Computed values

monoclinic ordered PbSn0.5Ge0.5Cl4 (Pm)
functional: DFT (PBE)
remark: doubtful: the cell and its end members may not have kept one structure
mixing energy relative to PbSnCl4 and PbGeCl4 in the Pmn21 structure: 4.731 meV per atom